First-principles data

Calculations on Rb2Np3ZrO12 in R-3m with r²SCAN+U yield a magnitude of the Zr quadrupole coupling constant of 7.16 MHz and a highest NQR transition frequency for Zr of 2.15 MHz.
Calculations on AgRhIrO6 in P-31c with r²SCAN yield a magnitude of the O quadrupole coupling constant of 4.77 MHz and a highest NQR transition frequency for O of 1.42 MHz.
With r²SCAN, we obtain for BiIn3Au4Sr2 in P-4m2 a magnitude of the Bi quadrupole coupling constant of 265 MHz and a highest NQR transition frequency for Bi of 44.2 MHz.
With r²SCAN+rVV10, we obtain for Sn2ScCuSe5 in Cmc2_1 a magnitude of the Sc quadrupole coupling constant of 1.38 MHz and a highest NQR transition frequency for Sc of 0.285 MHz.
With r²SCAN, we obtain for AlCu3Ca2 in P6_3/mmc a magnitude of the Cu quadrupole coupling constant of 11.2 MHz and a highest NQR transition frequency for Cu of 6.22 MHz.
With r²SCAN+rVV10, we obtain for ThMnKSe4 in P2_1/m a magnitude of the Mn quadrupole coupling constant of 44.5 MHz, a highest NQR transition frequency for Mn of 12.0 MHz, a principal component of the electric field gradient at the thorium site of 19.8 ×10²¹ V/m², a Th-site field-gradient asymmetry parameter of 0.46, a magnitude of the Th quadrupole coupling constant of 1489 MHz and a highest NQR transition frequency for Th of 430 MHz.
Calculations on Zr2GaTe4 in C2/m with r²SCAN+rVV10 yield a magnitude of the Zr quadrupole coupling constant of 17.0 MHz and a highest NQR transition frequency for Zr of 5.11 MHz.
With r²SCAN, we obtain for InIrCa2N in P4/mmm a magnitude of the In quadrupole coupling constant of 148 MHz, a highest NQR transition frequency for In of 24.7 MHz, a principal component of the electric field gradient at the nitrogen site of -3.22 ×10²¹ V/m², a N-site field-gradient asymmetry parameter of 0.00, a magnitude of the N quadrupole coupling constant of 1.59 MHz and a highest NQR transition frequency for N of 1.19 MHz.
Calculations on Rh6NiCr2 in C2/m with r²SCAN yield a magnitude of the Ni quadrupole coupling constant of 6.77 MHz and a highest NQR transition frequency for Ni of 3.47 MHz.
With r²SCAN+U, we obtain for Rb2CuNiO4 in Fdd2 a magnitude of the Ni quadrupole coupling constant of 54.3 MHz and a highest NQR transition frequency for Ni of 28.6 MHz.
Calculations on AlPdO2 in R-3m with r²SCAN yield a magnitude of the O quadrupole coupling constant of 3.54 MHz and a highest NQR transition frequency for O of 1.06 MHz.
With r²SCAN+rVV10, we obtain for Na2HfO6H6 in R-3 a magnitude of the Hf quadrupole coupling constant of 193 MHz, a highest NQR transition frequency for Hf of 41.3 MHz, a principal component of the electric field gradient at the oxygen site of 12.4 ×10²¹ V/m², an O-site field-gradient asymmetry parameter of 0.10, a magnitude of the O quadrupole coupling constant of 7.67 MHz and a highest NQR transition frequency for O of 2.30 MHz.
With r²SCAN, we obtain for Sn5InCa2 in Pbam a magnitude of the In quadrupole coupling constant of 85.1 MHz and a highest NQR transition frequency for In of 14.2 MHz.
With r²SCAN, we obtain for AlCuLa2 in P2_1/m a magnitude of the Al quadrupole coupling constant of 5.39 MHz and a highest NQR transition frequency for Al of 1.56 MHz.
Calculations on C2H12FFeN6O8S2 in C2/c with r²SCAN+rVV10 yield a magnitude of the S quadrupole coupling constant of 4.72 MHz, a highest NQR transition frequency for S of 2.72 MHz, a principal component of the electric field gradient at the fluorine site of 8.41 ×10²¹ V/m² and a F-site field-gradient asymmetry parameter of 0.45.
Calculations on Al2Ir2NiFeV2 in P-4m2 with r²SCAN yield a magnitude of the Al quadrupole coupling constant of 1.72 MHz and a highest NQR transition frequency for Al of 0.499 MHz.
With r²SCAN, we obtain for Ta5HfB4 in P4/m a magnitude of the B quadrupole coupling constant of 0.190 MHz and a highest NQR transition frequency for B of 0.108 MHz.
Calculations on Mn3SrGe2 in P6_3/mmc with r²SCAN yield a magnitude of the Ge quadrupole coupling constant of 15.4 MHz and a highest NQR transition frequency for Ge of 2.56 MHz.
With r²SCAN+rVV10, we obtain for MoSb in P4/nmm a magnitude of the Sb quadrupole coupling constant of 193 MHz and a highest NQR transition frequency for Sb of 57.8 MHz.
With r²SCAN, we obtain for MgScHfS4 in Imma a magnitude of the Sc quadrupole coupling constant of 2.21 MHz, a highest NQR transition frequency for Sc of 0.430 MHz, a principal component of the electric field gradient at the hafnium site of -3.40 ×10²¹ V/m², a Hf-site field-gradient asymmetry parameter of 0.47, a magnitude of the Hf quadrupole coupling constant of 277 MHz and a highest NQR transition frequency for Hf of 58.0 MHz.
With r²SCAN, we obtain for Mg2Ni3Si in R-3m a magnitude of the Ni quadrupole coupling constant of 15.4 MHz, a highest NQR transition frequency for Ni of 8.85 MHz, a principal component of the electric field gradient at the silicon site of -3.73 ×10²¹ V/m² and a Si-site field-gradient asymmetry parameter of 0.00.
With r²SCAN, we obtain for InAg3Mg2La3 in Amm2 a magnitude of the In quadrupole coupling constant of 90.2 MHz and a highest NQR transition frequency for In of 15.0 MHz.
Calculations on Rh3MoV in C2/c with r²SCAN yield a magnitude of the Mo quadrupole coupling constant of 0.644 MHz and a highest NQR transition frequency for Mo of 0.192 MHz.
Calculations on Fe2MgLa2 in Cmmm with r²SCAN yield a magnitude of the Mg quadrupole coupling constant of 7.65 MHz, a highest NQR transition frequency for Mg of 2.29 MHz, a principal component of the electric field gradient at the iron site of 7.84 ×10²¹ V/m² and a Fe-site field-gradient asymmetry parameter of 0.47.